Calculations on a (001)-oriented surface of SrGeF$_{6}$ (space group Fm-3m) (12.6 Å thick) with HSE06 hybrid DFT yield an EA of 2.26 eV. Calculations on a (100)-oriented surface of PbCsBr$_{3}$ (space group Cmcm) (4.5 Å thick) with r2SCAN meta-GGA yield an EA of 2.67 eV. Calculations on the (100) surface of Cd4ZnS5 (space group Imm2) (8.1 Å film) with HSE06 hybrid DFT yield an EA of 3.84 eV. With r2SCAN+rVV10, we obtain for the (110) surface of Li2ZnGeO4 (space group Pmn21) (8.2 Å film) an EA of 2.58 eV. Calculations on the (010) surface of Y6NiBr10 (space group P-1) (8.1 Å film) with PBEsol+U yield an EA of 3.46 eV. With HSE06 hybrid DFT, we obtain for a (110)-oriented surface of ScRbO$_{2}$ (space group I-42d) (4.2 Å thick) an EA of 1.38 eV. Calculations on a (100)-oriented surface of AgTbTe$_{2}$ (space group P-42$_{1}$m) (6.9 Å thick) with HISS (remark: not the ground state) yield an EA of 3.93 eV. Calculations on a (100)-oriented surface of Cd$_{3}$Mg$_{2}$S$_{3}$Se$_{2}$ (space group Imm2) (6.2 Å thick) with HSE06 hybrid DFT yield an EA of 3.53 eV. Calculations on a 2D sheet of PtSe$_{2}$ (space group R-3m) (5L) with optB88-vdW yield an EA of 4.83 eV. Calculations on the (010) surface of Mg3SeTe2 (space group Cc) (6.7 Å film) with r2SCAN meta-GGA yield an EA of 3.02 eV. Calculations on a 2D sheet of ScOBr with N12 yield an EA of 4.00 eV. Calculations on a (010)-oriented surface of InCuSTe (space group Cc) (12.4 Å thick) with WC yield an EA of 4.15 eV. Calculations on a (10-10)-oriented surface of Mo$_{2}$FeRbO$_{8}$ (space group P-3) (4.9 Å thick) with r2SCAN meta-GGA (remark: not the ground state; doubtful) yield an EA of 6.48 eV. Calculations on a (110)-oriented surface of Al$_{2}$AsBi (space group I-42d) (6.4 Å thick) with MS0 yield an EA of 4.80 eV. With r2SCAN meta-GGA, we obtain for a 2D sheet of MoZrSe$_{4}$ an EA of 5.65 eV. With rSCAN, we obtain for a (010)-oriented surface of anticotunnite Li$_{2}$S (9.4 Å thick) an EA of 1.73 eV. Calculations on a (001)-oriented surface of ordered RbCl$_{0.2}$I$_{0.8}$ (space group Immm) (12.7 Å thick) with DFT (PBEsol) yield an EA of 1.67 eV. Calculations on a 2D sheet of W$_{2}$HfO$_{8}$ (space group P-3m1) (2L) with rev-vdW-DF2 yield an EA of 5.39 eV. With r2SCAN+rVV10, we obtain for a (110)-oriented surface of ZrTl$_{4}$Te$_{4}$ (space group C2/m) (12.1 Å thick) an EA of 3.71 eV. Calculations on a (11-20)-oriented surface of ZnCd$_{2}$MgS$_{4}$ (space group R3m) (10.0 Å thick) with DFT (PBEsol) yield an EA of 4.03 eV. With optB86b-vdW, we obtain for a (010)-oriented surface of alpha-LiN$_{3}$ (11.5 Å thick) an EA of 2.11 eV. Calculations on a (010)-oriented surface of Zn$_{2}$CdS$_{3}$ (space group Cc) (5.9 Å thick) with r2SCAN meta-GGA yield an EA of 3.51 eV. With r2SCAN meta-GGA, we obtain for a 2D sheet of PtTeSe$_{4}$ an EA of 4.56 eV. With rVV10, we obtain for a 2D sheet of Pt$_{4}$HfS$_{2}$Se$_{8}$ (space group Cm) (1 monolayer) an EA of 4.84 eV. Calculations on a 2D form of TiZrHfS6 with r2SCAN meta-GGA yield an EA of 5.61 eV. With HISS+SOC, we obtain for a (010)-oriented surface of ZnCd$_{2}$S$_{2}$Te (space group Cm) (6.2 Å thick) an EA of 3.40 eV. With r2SCAN meta-GGA, we obtain for an O$_\text{F}$ center (site 6 of 6) in a sheet of V$_{2}$CuF$_{12}$ (dopant: O, 8.33%) (remark: doubtful) an EA of 7.68 eV. With MS0, we obtain for a (110)-oriented surface of HfInAgS$_{3}$ (space group Cmcm) (3.5 Å thick) an EA of 4.45 eV. With optB86b-vdW, we obtain for a (001)-oriented surface of ordered Si$_{0.5}$Ge$_{0.5}$ (space group P4$_{1}$22) (hydrogen-terminated film, 9.7 Å thick) an EA of 3.76 eV. With WC, we obtain for an I$_\text{Br}$ center in a sheet of NbS$_{2}$Br$_{2}$ (substitution level 1/12) an EA of 3.99 eV. Calculations on a (101)-oriented surface of AuLaO (space group P4/nmm) (14.1 Å thick) with DFT (PBEsol) yield an EA of 3.62 eV. With SOGGA, we obtain for a (100)-oriented surface of AlGa$_{2}$NP$_{2}$ (space group I-4m2) (5.5 Å thick) an EA of 4.76 eV.